First-principles data

Calculations on a Zn atom (neighbours O at 1.92, 1.99 and 2.14 Å; H at 1.66 Å; nearest metal Ga at 2.94 Å; 1.66 Å from the defect) at an O vacancy holding two H (charge 0; as two H on metals; the missing O was bonded to 3 In and 1 Zn; nearest metals Zn at 1.9 Å, In at 2.2 Å, In at 2.2 Å, In at 2.3 Å and Ga at 3.1 Å) in amorphous InGaZnO₄ cooled from the melt at 3 K/ps with LAK on r2SCAN geometries (remark: such values missed their lab check; a learned potential made the glass) yield a quadrupole coupling C_Q of ⁶⁷Zn of 19.0 MHz and a field-gradient asymmetry η of 0.24.
Calculations on a Zn atom (bonded to 4 O at 1.96 to 2.09 Å) in amorphous ternary oxide containing indium and zinc in a mole ratio of 1 to 2 (defect-free, quenched sample 1) with r2SCAN with semicore states (remark: such values missed their lab check; a learned potential made the glass) yield a quadrupole coupling C_Q of ⁶⁷Zn of 17.9 MHz.
Calculations on a Zn atom (bonded to 4 O at 1.94 to 2.03 Å) in amorphous mixed oxide of indium, gallium and zinc in the atomic proportions 1:1:4 (defect-free, quenched sample 2) with LAK on r2SCAN geometries (remark: such values missed their lab check; a learned potential made the glass) yield a quadrupole coupling C_Q of ⁶⁷Zn of 25.2 MHz.
With LAK on r2SCAN geometries, we obtain for a Zn atom (bonded to 4 O; 3.29 Å from the defect) at interstitial H (charge -1; as H on metal; nearest metals Ga at 1.6 Å, Zn at 1.9 Å, Zn at 2.6 Å, Ga at 2.7 Å and Ga at 3.1 Å) in amorphous mixed oxide of indium, gallium and zinc in the atomic proportions 1:3:6 (remark: such values missed their lab check; a learned potential made the glass; usually not the lowest form at this charge) a quadrupole coupling C_Q of ⁶⁷Zn of 15.0 MHz.
With r2SCAN, we obtain for a Zn atom (with a share of the trapped electrons; neighbours O at 2.00, 2.01 and 2.28 Å; nearest metal Zn at 2.59 Å; 1.69 Å from the defect) at an O vacancy (charge 0; the missing O was bonded to 1 In and 3 Zn; nearest metals Zn at 1.7 Å, Zn at 1.9 Å, In at 2.2 Å, Zn at 2.4 Å and Zn at 3.1 Å) in amorphous ternary oxide containing indium and zinc in a mole ratio of 1 to 3 (remark: such values missed their lab check; a learned potential made the glass; it may ionize in a larger cell) a quadrupole coupling C_Q of ⁶⁷Zn of 20.3 MHz and a field-gradient asymmetry η of 0.43.
With r2SCAN, we obtain for a Zn atom (bonded to 4 O at 1.91 to 2.06 Å) in amorphous mixed oxide of indium, gallium and zinc in the atomic proportions 2:2:1 (defect-free, quenched sample 5) (remark: such values missed their lab check; a learned potential made the glass) a quadrupole coupling C_Q of ⁶⁷Zn of 14.9 MHz and a field-gradient asymmetry η of 0.46.
With r2SCAN, we obtain for a Zn atom (with a share of the trapped electrons; neighbours O at 1.99, 2.04 and 2.06 Å; nearest metal Ga at 2.57 Å; 1.63 Å from the defect) at an O vacancy (charge 0; the missing O was bonded to 1 Ga and 2 Zn; nearest metals Ga at 1.5 Å, Zn at 1.6 Å, Zn at 2.0 Å, Ga at 3.1 Å and Zn at 3.6 Å) in amorphous ternary oxide containing gallium and zinc in a mole ratio of 1 to 2 (remark: such values missed their lab check; a learned potential made the glass; the sign means little, as η is near 1) a quadrupole coupling C_Q of ⁶⁷Zn of -8.5 MHz and a field-gradient asymmetry η of 0.95.
With HSE06 on r2SCAN geometries, we obtain for a Zn atom (bonded to 4 O; 3.98 Å from the defect) at an O vacancy holding one H (charge +1; as H on metal; the missing O was bonded to 4 In; nearest metals In at 2.0 Å, In at 2.3 Å, In at 2.5 Å, In at 2.7 Å and In at 3.6 Å) in amorphous mixed oxide of indium, gallium and zinc in the atomic proportions 2:1:1 (remark: such values missed their lab check; a learned potential made the glass) a quadrupole coupling C_Q of ⁶⁷Zn of 18.6 MHz.
Calculations on a Zn atom (bonded to 4 O; to 5 O without the defect; 2.58 Å from the defect) at interstitial H (charge -1; as a hydroxyl; nearest metals Zn at 2.3 Å, Zn at 2.3 Å, Zn at 2.6 Å, Zn at 2.7 Å and Zn at 2.9 Å) in amorphous ternary oxide containing indium and zinc in a mole ratio of 1 to 5 with r2SCAN (remark: such values missed their lab check; a learned potential made the glass; it may ionize in a larger cell; metals trap two of the electrons, and in HSE06 such forms are almost never as stable as charge +1) yield a quadrupole coupling C_Q of ⁶⁷Zn of 11.8 MHz and a field-gradient asymmetry η of 0.73.
Calculations on a Zn atom (bonded to 4 O; 3.19 Å from the defect) at interstitial H (charge -1; as H on metal; nearest metals Zn at 1.7 Å, In at 1.9 Å, Zn at 2.3 Å, Zn at 2.9 Å and Ga at 3.1 Å) in amorphous In-Ga-Zn oxide (In:Ga:Zn = 1:1:2) with HSE06 on r2SCAN geometries (remark: such values missed their lab check; a learned potential made the glass; usually not the lowest form at this charge; includes a lasting rearrangement of the glass) yield a quadrupole coupling C_Q of ⁶⁷Zn of 26.1 MHz.
Calculations on a Zn atom (bonded to 3 O; to 4 O without the defect; 2.06 Å from the defect) at an O vacancy (charge 0; the missing O was bonded to 2 In and 2 Zn; nearest metals In at 1.8 Å, Zn at 2.0 Å, Zn at 2.1 Å, In at 2.4 Å and Zn at 3.2 Å) in amorphous In-Ga-Zn oxide (In:Ga:Zn = 3:1:1) with HSE06 on r2SCAN geometries (remark: such values missed their lab check; a learned potential made the glass) yield a quadrupole coupling C_Q of ⁶⁷Zn of 24.2 MHz.
Calculations on a Zn atom (bonded to 4 O; 3.07 Å from the defect) at an O vacancy holding two H (charge 0; as two H on metals; the missing O was bonded to 2 In and 2 Zn; nearest metals In at 2.2 Å, In at 2.2 Å, Zn at 2.6 Å, Zn at 3.1 Å and In at 3.7 Å) in amorphous In-Ga-Zn oxide (In:Ga:Zn = 2:1:2) with r2SCAN (remark: such values missed their lab check; a learned potential made the glass) yield a quadrupole coupling C_Q of ⁶⁷Zn of 25.0 MHz and a field-gradient asymmetry η of 0.74.
With r2SCAN, we obtain for a Zn atom (bonded to 4 O at 1.92 to 2.09 Å) in amorphous Ga-Zn oxide (Ga:Zn = 2:1) (defect-free, quenched sample 1) (remark: such values missed their lab check; a learned potential made the glass) a quadrupole coupling C_Q of ⁶⁷Zn of 25.0 MHz and a field-gradient asymmetry η of 0.40.
Calculations on a Zn atom (bonded to 5 O; to 4 O without the defect; 2.11 Å from the defect) at an O vacancy holding one H (charge +1; as H on metal; the missing O was bonded to 1 In and 3 Zn; nearest metals Zn at 1.9 Å, Zn at 2.0 Å, Zn at 2.1 Å, Zn at 2.7 Å and In at 3.0 Å) in amorphous ternary oxide containing indium and zinc in a mole ratio of 1 to 1 with r2SCAN (remark: such values missed their lab check; a learned potential made the glass; includes a lasting rearrangement of the glass) yield a quadrupole coupling C_Q of ⁶⁷Zn of 34.9 MHz and a field-gradient asymmetry η of 0.58.
With HSE06 on r2SCAN geometries, we obtain for a Zn atom (bonded to 4 O; 3.90 Å from the defect) at interstitial H (charge -1; as H on metal; nearest metals Zn at 1.7 Å, In at 2.0 Å, In at 2.8 Å, In at 3.0 Å and Zn at 3.1 Å) in amorphous mixed oxide of indium, gallium and zinc in the atomic proportions 5:1:6 (remark: such values missed their lab check; a learned potential made the glass; usually not the lowest form at this charge) a quadrupole coupling C_Q of ⁶⁷Zn of 9.7 MHz.
With r2SCAN, we obtain for a Zn atom (bonded to 4 O; 3.54 Å from the defect) at an O vacancy (charge +2; the missing O was bonded to 4 Zn; nearest metals Zn at 2.1 Å, Zn at 2.3 Å, Zn at 2.3 Å, Zn at 2.4 Å and Zn at 2.9 Å) in amorphous ternary oxide containing gallium and zinc in a mole ratio of 1 to 5 (remark: such values missed their lab check; a learned potential made the glass; the sign means little, as η is near 1) a quadrupole coupling C_Q of ⁶⁷Zn of -26.5 MHz and a field-gradient asymmetry η of 0.91.